We ran HSE06 on F incorporated on the O sublattice in rhombohedral CuLaO3 (substitution level 1/24) (remark: doubtful: the cells may differ in a second way, such as a distortion that only some of them made, so their differences needn't come from the stated change) and found that its density of states within about 0.4 eV of the Fermi level is 0.079 states/eV per atom.
We ran HISS on Si substituting for Sn (5-fold site) in Ba2Pd4AuSn3 (space group P-4m2) (8.33% Si) and found that its density of states within about 0.4 eV of the Fermi level is 0.392 states/eV per atom.
We ran LDA on cubic InSnSb (indium tin antimonide) (space group F-43m) (remark: doubtful) and found that its density of states within about 0.4 eV of the Fermi level is 0.332 states/eV per atom.
When the (11-20) trigonal Pt-Ni-Al compound PtNi3Al6 surface (space group P3m1) (6.1 Å thick layer) is calculated with r2SCAN, the surface energy is 1.8 J/m².
When the (110) tetragonal Mg-Sc-Ru compound MgSc3Ru2 surface (space group P4/mmm) (4.5 Å thick layer) is calculated with LDA, the work function is 4.0 eV.
When a neutral vacant Nb site (site 4 of 5) in tetragonal Ta-Nb-Rh compound TaNb14Rh (space group P4/mmm) (32-atom supercell, elemental reference states) is calculated with r2SCAN, the formation energy is 2.3 eV.
We ran PBEsol on tetragonal GdScSi (gadolinium scandium silicide) (space group I4/mmm) and found that its volume is 22 Å³ per atom.
We ran r2SCAN+SOC on the (100) tetragonal Y-Pt-Cu compound YPt2Cu2 surface (space group I4/mmm) (7.5 Å thick layer) (remark: doubtful: it includes the strain energy of another functional's geometry) and found that its surface energy is 1.6 J/m².
When hexagonal CaZnGe (calcium zinc germanide) (space group P6_3/mmc) is calculated with vdW-DF3-opt1, the density of states within about 0.4 eV of the Fermi level is 0.215 states/eV per atom.
We ran r2SCAN on the (001) orthorhombic Sr-Pd-In compound SrPdIn surface (space group Pnma) (4.2 Å thick layer) and found that its surface energy is 0.8 J/m².
We ran r2SCAN+rVV10 on monoclinic WSnS4 (tungsten tin sulfide) (space group Cm) and found that its mean spacing of the layers is 5.969 Å.
When PbBiO2F (space group P21/m) is calculated with PBE0, the calculated widest gap near the Fermi level is 3.896 eV and the calculated gap between filled and empty levels is 3.896 eV.
We ran BLYP on a two-dimensional (2D) nanosheet of Sb2STe2 (remark: doubtful) and found that its ionization potential is 5.2 eV.
We ran rev-vdW-DF2 on the (100) surface plane of orthorhombic RbSrCl3 (rubidium strontium chloride) (space group Pnma) (7.9 Å thick layer) and found that its ionization potential is 6.9 eV.
When Ta incorporated on the Nb sublattice (site 1 of 2) in triclinic niobium trisulphide (substitution level 1/8) is calculated with rVV10, the substitution energy is 0.2 eV.
When the (001) surface plane of tetragonal Hf2CrN3 (hafnium chromium nitride) (space group I4/mmm) (6.6 Å thick layer) is calculated with HSEsol (remark: doubtful: this k-mesh is coarse for a metal), the work function is 2.1 eV.
When a neutral Cu vacancy in CuInAl4O8 (space group F-43m) (56-atom cell, from the pure elements) is calculated with LDA (remark: doubtful: it includes the strain energy of another functional's geometry), the formation energy is 0.4 eV.
We ran SCAN+rVV10 on tetragonal Zr-Pd-Au compound ZrPd2Au (space group I4/mmm) and found that its density of states within about 0.2 eV of the Fermi level is 0.314 states/eV per atom and its mean Fermi velocity is 6.119 10⁵ m/s.
We ran HSE06 on the (100) tetragonal Ca-Pt-Pd-Ga compound CaPtPdGa2 surface (space group P4/nmm) (4.1 Å thick layer) and found that its calculated band gap is 0.0 eV.
When a sheet of Cu2TeBr6 (space group R-3) (2 layers) is calculated with HISS, the mean electron effective mass is 0.55 electron masses.
We ran r2SCAN on the (100) surface plane of tetragonal strontium cobalt tungstate (Sr2CoWO6) (space group I4/m) (8.3 Å thick layer) (remark: not the ground state) and found that its surface energy is 1.2 J/m².
We ran BLYP on a (001) film of Ta4Au (about 11 Å thick ({110} on the underlying cubic axes), with Mo for the outermost Ta) and found that its work function is 4.0 eV.
When Y substituting for Ba (site 2 of 2) in Ba3Hf2BiO9 (space group P-3) (1 in 9) is calculated with HSE06 (remark: doubtful: the average over energy may be far from the value at the Fermi level itself, and can even change the other way), the density of states within about 0.4 eV of the Fermi level is 0.173 states/eV per atom.
We ran HSE06 on orthorhombic PbKF2Br (space group Cmcm) and found that its volume is 23 Å³ per atom.
We ran HSE03 on the (010) surface of ScCoTiSi2 (space group C2/m) (3.9 Å film) (remark: doubtful: it includes the strain energy of another functional's geometry) and found that its surface energy is 2.2 J/m².
When monoclinic La-Rh compound LaRh (space group P2_1/m) is calculated with HSE06, the density of states within about 0.4 eV of the Fermi level is 0.357 states/eV per atom.
We ran LDA on Cu incorporated on the Rh sublattice in cubic Nb-Rh compound NbRh3 (space group Pm-3m) (8.33% Cu substitution) and found that its density of states within about 0.4 eV of the Fermi level is 0.653 states/eV per atom.
When the (001) surface plane of orthorhombic LaPtGe2 (lanthanum platinum germanide) (space group Cmcm) (8.8 Å thick layer) is calculated with PBEsol, the surface energy is 1.1 J/m².
When the (11-20) surface plane of rhombohedral NaCrSe2 (sodium chromium selenide) (space group R3m) (7.4 Å thick layer) is calculated with HSE06, the net magnetic moment is 0.8 μB per atom.
When a slab cut parallel to the (100) plane of Hf-Co-In compound Hf2Co2In (approximately 7 Å thick, indexed in the unit cell of the ordered structure) is calculated with HSE06, the work function is 3.6 eV.
When a sheet of AlPSiS (space group P3m1) (1 layer) is calculated with LDA, the calculated band gap is 1.9 eV.
When Cu8Ge (space group I4/mmm) is calculated with HSE06 (remark: doubtful: it includes the strain energy of another functional's geometry), the formation energy is 0.0 eV per atom.